Simulation summary

compound; symmetry; method; result
Na2YRhO4; P2/m; r2SCAN; "dNN(Rh–O) 2.12 Å; dNN(Y–O) 2.24 Å; dNN(Na–O) 2.33 Å"
Zr3PdPt2ZnAl2; Amm2; r2SCAN; "interband contribution to ε2 at 0.5 eV 23; interband contribution to ε2 at 0.75 eV 32; interband contribution to ε2 at 1 eV 28; interband contribution to ε2 at 1.25 eV 24; interband contribution to ε2 at 1.5 eV 25; interband contribution to ε2 at 2 eV 30"
Sc5Ag4Au; P4/mmm; r2SCAN; "real part of the dielectric function at 633 nm -2.2; absorptive part ε2 of the complex permittivity for 633 nm light 5.9"
Mg2Ru2SnGe; P4mm, no. 99; r2SCAN; density of electronic states at εF 0.35 per eV per atom
GeNb3S6; P6_3/mcm, no. 193; r2SCAN; "reflectivity (450 nm) 38 %; reflectivity (550 nm) 40 %; reflectivity (633 nm) 40 %; reflectivity (650 nm) 39 %"
Mn4O7; P-1; r2SCAN+U; "C11 290 GPa; C12 132 GPa; C13 137 GPa; C22 295 GPa; C23 118 GPa; C33 273 GPa"
Sr3In4Bi4; Immm; r2SCAN+rVV10; "shear modulus 10.3 GPa; Young's modulus (Y) 28.2 GPa; Poisson's ratio ν 0.37; mass density 7.11 g/cc; bulk modulus B 36.9 GPa; A^U 1.7"
Ca2YSbO6; Pc, no. 7; r2SCAN; "effective mass of electrons along the crystallographic b axis 0.51 mₑ; electron effective mass along a 0.51 mₑ; electron effective mass perpendicular to the ab plane 0.58 mₑ"
Sc6O2N; R-3, no. 148; r2SCAN; C15 1.4 GPa
Cs2(H3PO4)(SeO4); P2_1/c, no. 14; HSE06; "calculated direct gap Eg^dir 6.51 eV; calculated band-gap energy (incl. SOC) 6.50 eV"
Co(PF6)2; P-1, no. 2; r2SCAN+U+rVV10; m*h,a 22 mₑ
Ca2NiAsN; P4/mmm; r2SCAN; local magnetic moment on Ni 0.06 μB